Calculated properties

We ran optB88-vdW//rev-vdW-DF2 on CoH(PF$_{3}$)$_{4}$* → Co(PF$_{3}$)$_{4}$* + H* on Si-terminated CoSi$_{2}$(111) with 8.1 H nm⁻² preadsorbed (slab area 1.49 × 10⁻¹⁴ cm² per cell) (remark: the same calculation in rev-vdW-DF2 missed its lab check on clean surfaces' barriers; the layer has a lower arrangement that the search missed) and found that its activation barrier relative to the adsorbed reactant is 0.28 eV, its transition-state energy relative to the gas-phase reactant is -0.76 eV and its ΔE$_{a}$,app (covered − clean), with gas-phase reference states is -0.89 eV. When gaseous AlH(PH3) (name: hydrido(phosphine)aluminium) is calculated with G0W0@ωB97X-D3(BJ)//ωB97X-D3(BJ), the binding energy of occupied level 1 counted down from the HOMO, degenerate levels counted once is 7.5 eV.